| Crystal | Space group | System | Functional | Remark | Result | lab value |
|---|---|---|---|---|---|---|
| In2GaSe2S | #8 | isolated sheet, 1L | PBE+D3 | - | calculated energy band gap 1.63 eV | - |
| CoPdSi2 | #4 | - | revPBE | - | calculated energy band gap 0.00 eV | - |
| LaZnPt4 | #65 | - | SevenNet-l3i5 (machine-learned potential) | - | bulk elastic modulus 147 GPa | - |
| NbRu2Al(1 1 0) slab | #123 | film thickness 6.6 Å | PW91 | doubtful | density of states within about 0.2 eV of the Fermi energy 0.784 states/eV per atom | - |
| HfZr4N5 | I4/m | O substituting for N (next to 2 Hf and 4 Zr), 1 in 20 | DFT (PBE) | - | energy of substitution -1.31 eV | - |
| TaW(1 0 0) slab | #65 | film thickness 11.3 Å | vdW-DF | doubtful: it includes the strain energy of another functional's geometry | E_surf 3.44 J m⁻² | - |
| YNi2B2C(1 0 0) slab | #139 | film thickness 5.3 Å | rev-vdW-DF2 | - | work function 4.33 eV | - |
| ZnTe | F-43m | neutral Te vacancy, 32-atom cell | DFT (PBE) | - | calculated largest Eg near the Fermi energy 1.407 eV; calculated HOMO-LUMO energy gap ΔEHL 1.407 eV | undoped ZnTe (F-43m): band gap 2.26 eV (298 K) |
| FeCoPtNi | Pmmm | under -1% of biaxial strain in the (001) plane ({001} on the underlying tetragonal axes) | DFT (PBE) | - | density of states within about 0.4 eV of the Fermi energy 0.818 states/eV per atom; spin polarization ratio near the Fermi energy -43.43 %; maximum atom-resolved spin moment 2.902 μB | - |
| AlN | - | isolated sheet | PET-OMat-S (machine-learned potential) | - | maximum zone-centre phonon frequency ω_max of the modelled cell 862.9 cm-1 | - |
| CeTe | - | (110) slab, ≈8 Å thick, Ce → Bi substitution at the outermost Ce sites | DFT (PBEsol) | doubtful | density of states within about 0.2 eV of the Fermi energy 1.297 states/eV per atom; spin polarization ratio near the Fermi energy 61.47 % | - |
| Al2GaP2As(11-20) slab | #156 | film thickness 7.9 Å | DFT (LDA) | - | EA 4.34 eV | - |